Crystal	Space group	System	Method	Remark	Result
Li4UO5	I4/m, #87	C replacing O (C_O), site 2b at 0 0 0.5	r²SCAN with HSE06 band edges	-	(+4/+3) level relative to the valence band maximum 1.56 eV; (+4/+3) level's depth below the conduction band minimum 2.47 eV; (0/−1) level relative to the valence band maximum 2.83 eV; (0/−1) level's depth below the conduction band minimum 1.21 eV; (−1/−2) level relative to the valence band maximum 3.07 eV; (−1/−2) level's depth below the conduction band minimum 0.96 eV
Mg5CdO6	C2/m, #12	O vacancy defect (Vac_O), site 8j at 0.24 0.18 0.24	DD-RSH-CAM	further charges may be stable	(+2/+1) level relative to the valence band maximum 3.37 eV; (+2/+1) level's depth below the conduction band minimum 2.87 eV; (+1/0) level relative to the valence band maximum 3.90 eV; (+1/0) level's depth below the conduction band minimum 2.34 eV
zircon (ZrSiO4)	-	N-N pair (N_O–N_O)	PBE0	N_O–N_O(+4) may not be converged; the host may rearrange around N_O–N_O(+4)	pairing energy (isolated defects minus complex) for N_O (q = +2) + N_O (q = +2) → (N_O–N_O) (q = +4) 3.20 eV
PNF2	Cmc21, #36	H interstitial (H_i), in the growth that favours it most	r²SCAN+rVV10 with HSE06 band edges	-	formation energy (EF = Eg/2) 2.07 eV
TeO2	Fdd2, #43	F replacing O (F_O)	r²SCAN with HSE06 band edges	further charges may be stable	zero-phonon transition energy for hole capture by the q = -1 defect 2.73 eV; reorganization energy for hole capture by the q = -1 defect 0.98 eV; mean phonon energy Eph for capture of a hole by the -1 charge state 46 meV; classical activation energy for non-radiative capture of a hole by the defect with charge -1 0.79 eV; luminescence peak if a centre of charge -1 captures a hole radiatively 1.76 eV; FWHM at room temperature of the luminescence from hole capture by a centre of charge -1 0.59 eV
AgAlP2S6	C2, #5	(001) surface, 3 S termination above P, from the bulk band edges	HSE06	-	E_vac − E_VBM 6.41 eV
CaGa2S4	Cccm, #66	neutral Ga vacancy defect (Vac_Ga), Ga-rich	r²SCAN	-	energy of formation 5.05 eV
CaGeO3	I41/a	N on O's site, site 16f at 0.14 0.47 0.56	HSE06	further charges may be stable	(0/−1) level relative to the valence band maximum 2.19 eV; (0/−1) level's depth below the conduction band minimum 2.38 eV